r2SCAN meta-GGA gives Sr3B2O6 [R-3c, #167] an enthalpy of formation of -3.13 eV atom⁻¹.
DFT-LDA gives CoOF [P4_12_12, #92] (90° magnetic spiral) a highest spin magnetic moment among all atomic sites of 0.983 Bohr magnetons.
rVV10 predicts that C10H6Br2AgI4N2 [P-1] (remark: doubtful: a missing or small moment may come from starting with too little spin, or none) has a calculated band gap of 0.00 eV.
PET-OMAD-S (machine-learned potential) predicts that NbWGe2Si2 [C2/m, #12] (remark: without LO-TO splitting) has an ω_max(Γ) of 344 cm⁻¹.